Si [Fd-3m], Ir on Si's site at the 90° Shockley partial, Burgers vector 1/6⟨112⟩, line along ⟨110⟩, glide plane (111), core structure: glide set, with the double-period reconstruction, one defect per 15.4 Å of line / DFT (r2SCAN) / distance between Ir and its closest neighboring atom at the core, charge -1: 2.25 angstrom / Löwdin atomic charge of Ir at the dislocation core (defect charge state -1): 0.25 e / core-centre distance of the minimum-energy site, charge -1: 0.1 angstrom / Voronoi excess volume, before segregation, of its most favourable core site at charge -1: 2.3 %